First-principles data

K2MnGeF6 (#148) | hybrid DFT (HSE06) | calculated largest gap near EF 4.073 eV | calculated energy gap between occupied and unoccupied states 4.073 eV | largest local magnetic moment (spin contribution) 4.434 μ_B
Zr2Nb2Ta4SiGe3 (#107) | GAM | near-Fermi-level density of states (DOS, window half-width ≈ 0.4 eV) 0.479 states/eV per atom | enthalpy of mixing ΔH_mix from the P4mm end members ZrNbTa2Ge2 and ZrNbTa2Si2 1.088 meV per atom
boron carbide (B13C2), N_B center (next to 5 B and 1 C), 1 out of 52 | DFT (PBEsol) | near-Fermi-level density of states (DOS, window half-width ≈ 0.4 eV) 0.166 states/eV per atom
NaTaN2 (I-42d), (110) surface, 7.5 Å film | GW (G0W0 from r2SCAN) | calculated energy band gap 2.3 eV
YCrO3(001) slab (#62), 7.8-Å-thick slab | DFT (r2SCAN) (remark: not the ground state) | average nearest-neighbor distance ⟨dNN⟩ 2.003 Å | vertical distance between the film's topmost and bottommost nuclei 6.915 Å | minimum interatomic distance 1.897 Å
MoNi5(10-10) slab (#189), 11.3-Å-thick slab | DFT (LDA) | near-Fermi-level density of states (DOS, window half-width ≈ 0.2 eV) 1.186 states/eV per atom
MgSc2CSn (P2/m), Cd substituting for Mg, 1 in 6 | DFT (LDA) (remark: doubtful: it includes the strain energy of another functional's geometry) | substitutional energy 1.0 eV
Sc2Ru3Al(100) slab (#65), 10.8-Å-thick slab | hybrid DFT (HSE06) | calculated energy band gap 0.0 eV
Mg4Rh2AuCu (#166), neutral V_Rh center, vs. pure elements, 32 atoms/cell | r2SCAN+SOC (remark: doubtful: it includes the strain energy of another functional's geometry) | formation enthalpy 0.9 eV
scheelite-type CaMoO4 (I41/a), (001) surface, 8.5 Å film | DFT (PBEsol) | γ_surf 0.5 J/m2
In5N4P (#160) | r2SCAN+D4+SOC | ΔEf -0.1 eV atom⁻¹
La4YAu5(110) slab (#123), 10.4-Å-thick slab | hybrid DFT (HSE06) | calculated energy band gap 0.0 eV